Calculated properties

Crystal & Symmetry & System & Theory & Direction-averaged LTC in the isotopically pure limit at 300 K (MLP-based phonon BTE) [W/(m·K)] & Proportion of lattice thermal conductivity due to interband phonon tunnelling at 300 K (Boltzmann transport, machine-learned interatomic potential) [%] & 4-phonon scattering normalised by total scattering for heat-transporting modes at 300 K (phonon Boltzmann equation, MLFF) [%] & Λ at κ$_{cum}$/κ$_L$ = 0.5 (MLP-based phonon BTE, 300 K) [nm] \\
\hline
Ru2TiGe & Fm-3m & temperature: 300 & Boltzmann equation in PET-MAD, on a structure that the potential relaxed and DFT didn't & 32.79 & 0.62 & 11.9 & 31.8 \\